Calculated properties

Task: estimate the r²SCAN+rVV10 result for Ba3Zn2Bi4 (C2/m).
Answer: L* value 73, CIELAB a* 2, CIELAB b* -1 and chroma in the CIE L*a*b* colour space 2

Q: What does r²SCAN+rVV10 shifted to the HSE06 gap give for triclinic C8H12BiCu2I5N4 (P-1, No. 2)?
A: The static refractive index n(0) is 2.03, the ε_inf is 4.14, the real part of the complex refractive index at 589 nm is 2.14, the birefringence in the long-wavelength limit is 0.076, the birefringence (λ = 589 nm) is 0.121 and the Abbe number is 12.

Q: What does r2SCAN meta-GGA give for cubic MgAg2Au (F-43m, No. 216)?
A: The nearest-neighbour Ag–Ag distance is 2.83 Å and the shortest Mg–Au bond length is 2.83 Å.

Q: What does r2SCAN meta-GGA give for rhombohedral MgIr3B (R-3m, No. 166)?
A: The L* value is 77, the CIELAB a* is 5, the CIELAB b* is 0.00 and the chroma in the CIE L*a*b* colour space is 5.

Q: What does r²SCAN+rVV10 give for C9H11N3O2S (P-1)?
A: The electron effective mass along an axis tilted 22 degrees from [111] is 1.9 m₀, the electron effective mass along an axis tilted 33 degrees from [10−1] is 9.6 m₀ and the conduction-band effective mass 22° off the ac-plane normal is 45 m₀.

Task: estimate the r2SCAN meta-GGA result for rhombohedral Ba12IrPd6 (R-3, No. 148).
Answer: density of states at the Fermi level with spin-orbit coupling 0.71 per eV per atom

Q: What does r2SCAN meta-GGA give for tetragonal ZrNi15Zn4 (P4/mmm, No. 123)?
A: The mean atoms-in-molecules (AIM) basin volume for Zr is 11.7 Å³, the mean atoms-in-molecules (AIM) basin volume for Ni is 11.6 Å³ and the mean atoms-in-molecules (AIM) basin volume for Zn is 10.5 Å³.

Q: What does r2SCAN meta-GGA give for monoclinic CaAgGa (C2/m, No. 12)?
A: The modulus of rigidity (G) is 27.4 GPa, the Young's modulus is 70.8 GPa, the Poisson ratio (ν) is 0.29, the ρ_calc is 5.47 g/cm^3, the K is 55.9 GPa and the universal elastic anisotropy index is 0.53.